Crystal & Symmetry & System & Theory & Remark & Result \\
\hline
Hf5TiN5 & C2/m & - & HSEsol & - & density of states within about 0.4 eV of the Fermi level 0.318 states/eV per atom \\
cubic Co2GeMn & No. 225 & Ir-on-Mn substitution, dopant: Ir, 12.5% & DFT (PBEsol) & doubtful: the average over energy may be far from the value at the Fermi level itself, and can even change the other way & density of states within about 0.4 eV of the Fermi level 0.508 states/eV per atom; spin polarisation near the Fermi level 29.34 % \\
orthorhombic La5Pt2Sn & No. 69 & neutral Sn-on-Pt antisite defect (site 2 of 2), periodic cell with 32 atoms & DFT (PBEsol) & - & density of states within about 0.4 eV of the Fermi level 1.137 states/eV per atom \\
monoclinic Au7CuPd2Sn6 & No. 6 & Ag-on-Au substitution (site 5 of 7), dopant: Ag, 14.3% & DFT (r2SCAN) & doubtful: the cells may differ in a second way, such as a distortion that only some of them made, so their differences needn't come from the stated change & density of states within about 0.4 eV of the Fermi level 0.349 states/eV per atom \\
orthorhombic Al7CaNi5 & No. 44 & neutral Ni vacancy (next to 6 Al and 4 Ni), periodic cell with 26 atoms & hybrid DFT (HSE06) & - & density of states within about 0.4 eV of the Fermi level 0.346 states/eV per atom \\
Co2NiB & C2 & C substituting for B, 1 in 8 & DFT (r2SCAN) & - & density of states within about 0.4 eV of the Fermi level 0.711 states/eV per atom; spin polarisation near the Fermi level -49.97 %; net spin moment of the cell 25.58 μB; largest spin moment on one atom 1.745 μB \\
cubic MoNi4Pt & No. 216 & neutral Pt vacancy, periodic cell with 24 atoms & HISS & - & density of states within about 0.4 eV of the Fermi level 0.622 states/eV per atom \\
tetragonal BiHf2Pt9 & No. 123 & - & DFT (r2SCAN) & - & density of states within about 0.4 eV of the Fermi level 0.404 states/eV per atom \\
orthorhombic La2NiPt3Si4 & No. 21 & - & BEEF-vdW & - & density of states within about 0.4 eV of the Fermi level 0.555 states/eV per atom \\
triclinic Ag2Au10Ca & No. 2 & neutral Ag vacancy, periodic cell with 26 atoms & DFT (PBEsol) & - & density of states within about 0.4 eV of the Fermi level 0.269 states/eV per atom \\
tetragonal CuPd2Sn & No. 123 & neutral Pd-on-Sn antisite defect, periodic cell with 32 atoms & SCAN+rVV10 & - & density of states within about 0.4 eV of the Fermi level 0.329 states/eV per atom \\
rhombohedral N8Sc5Ti3 & No. 166 & In-on-Sc substitution (site 3 of 3), substitution level 1/10 & r²SCAN+SOC & - & density of states within about 0.4 eV of the Fermi level 0.273 states/eV per atom \\
cubic Co4N (tetracobalt nitride) & No. 221 & Cd-on-Co substitution (14-fold site), dopant: Cd, 12.5% & DFT (PBEsol) & - & density of states within about 0.4 eV of the Fermi level 1.125 states/eV per atom; spin polarisation near the Fermi level -48.17 %; net spin moment of the cell 6.489 μB; largest spin moment on one atom 1.748 μB \\
rhombohedral IrNiSr2 & No. 160 & - & HSE12s & - & density of states within about 0.4 eV of the Fermi level 0.592 states/eV per atom \\
hexagonal GaInPd2Ti2 & No. 187 & - & optB86b-vdW & - & density of states within about 0.4 eV of the Fermi level 0.763 states/eV per atom \\
trigonal AuPd2SbSn & No. 156 & - & BEEF-vdW & - & density of states within about 0.4 eV of the Fermi level 0.397 states/eV per atom \\
PbSn2HgTe4 & P2/m & - & HSEsol & - & density of states within about 0.4 eV of the Fermi level 0.253 states/eV per atom \\
Ni3CuO & Pm-3m & Cd substituting for Cu, 1 in 8 & OFR2 & - & density of states within about 0.4 eV of the Fermi level 1.050 states/eV per atom \\
monoclinic Al5HfRh6 & No. 12 & neutral Al vacancy (site 2 of 3), periodic cell with 36 atoms & DFT (r2SCAN) & - & density of states within about 0.4 eV of the Fermi level 0.277 states/eV per atom \\
Hf2Ti5N7 & R-3m & O substituting for N (site 1 of 4), 14.3% O & DFT (r2SCAN) & - & density of states within about 0.4 eV of the Fermi level 0.389 states/eV per atom \\
monoclinic P4W & No. 15 & As-on-P substitution (next to 2 P and 2 W), substitution level 1/24 & HSE12 & - & density of states within about 0.4 eV of the Fermi level 0.049 states/eV per atom \\
LaAuCu4 & F-43m & neutral Au-on-Cu antisite, 24-atom cell & DFT (LDA) & - & density of states within about 0.4 eV of the Fermi level 0.448 states/eV per atom \\
tetragonal AlCo2Ir2MgTi2 & No. 115 & Zn-on-Al substitution, substitution level 1/4 & r²SCAN+rVV10 & - & density of states within about 0.4 eV of the Fermi level 0.330 states/eV per atom; spin polarisation near the Fermi level 51.20 %; net spin moment of the cell 3.156 μB; largest spin moment on one atom 1.064 μB \\
trigonal Hf2S4Se2Ta & No. 164 & Te-on-S substitution (site 1 of 2), dopant: Te, 25% & rVV10 & - & density of states within about 0.4 eV of the Fermi level 0.370 states/eV per atom \\